First-principles data

Calculations on N on the O site (N_O) in Ca₂O₈Zr₃ (C2/m) (site 4i at 0.1 0 0.41) with r2SCAN with HSE06 band edges yield a spectral width of the emission at room temperature (e⁻ capture, initial q = 0) of 0.73 eV.

With DFT (r2SCAN), we obtain for Ta₃W(011) (Immm) (outermost layer a half layer of Ta, subsurface Ta and W) a mean in-plane tensile surface stress of 2.4 N/m.